Calculated properties

Q: What does PBEsol give for a 2D form of HfO2 (hafnium dioxide)?
A: The electron affinity χ is 3.13 eV.

Task: estimate the PBE0@PBE result for a 2D form of PtSn2SSe5 (+1.5% biaxial strain in its plane) (remark: doubtful).
Answer: electron affinity χ 4.28 eV

Q: What does rev-vdW-DF2 give for a sheet of SnS?
A: The electron affinity χ is 3.14 eV.

Q: What does PBEsol give for a 2D form of In2S3 (indium sulphide) (on the lattice of Sb2S3)?
A: The electron affinity χ is 4.28 eV.

Task: estimate the r2SCAN+SOC result for a sheet of YTe2I2.
Answer: electron affinity χ 4.51 eV

Task: estimate the PBE result for a sheet of SnSe2.
Answer: electron affinity χ 5.25 eV

Q: What does PBE+D4 give for a 2D form of ZnCaCl4 (+0.75% biaxial strain in its plane)?
A: The electron affinity χ is 3.95 eV.

Q: What does WC give for a 2D form of GeO (germanous oxide)?
A: The electron affinity χ is 3.45 eV.

Q: What does PBE give for a 2D form of PtSnS4 (+2.4% biaxial strain in its plane)?
A: The electron affinity χ is 4.78 eV.

Q: What does r2SCAN give for a 2D form of MoO3 (molybdic oxide) (+1% biaxial strain in its plane)?
A: The electron affinity χ is 6.60 eV.

Task: estimate the HSE06@PBE result for a sheet of CaSn3O4 (remark: doubtful).
Answer: electron affinity χ 1.70 eV

Task: estimate the HSE06@PBE result for a 2D form of InAl5Te3Se3 (+4% biaxial strain in its plane) (remark: doubtful).
Answer: electron affinity χ 3.81 eV

Q: What does r2SCAN give for a 2D form of GeSSe (+2.4% uniaxial strain in its plane, at right angles to a shortest lattice vector, other dimensions held) (remark: doubtful)?
A: The electron affinity χ is 5.69 eV.

Task: estimate the PBEsol result for a 2D form of WSe2 (tungsten(IV) selenide) (on the lattice of WS2).
Answer: electron affinity χ 3.57 eV

Q: What does PBE give for a 2D form of BiSbSeTe2 (remark: doubtful)?
A: The electron affinity χ is 4.55 eV.

Q: What does PBEsol give for a sheet of ZrSeTe (remark: doubtful)?
A: The electron affinity χ is 5.37 eV.